First-principles data

F-covered Cu(100) at a coverage of 23.7 F atoms/nm², starting from the clean surface, surface unit cell of 1.01 nm² | r2SCAN+rVV10 (remark: a rebuilt layer, which a real surface needn't reach; from a provisional projection) | mean ICOHP before the modification step for the back bonds to copper that remain intact, at a lifted surface copper atom bonded to 4 of the added fluorine atoms: -1.09 eV | average ICOHP per intact back bond to Cu on the modified surface (raised surface Cu coordinated by 4 added F): -0.03 eV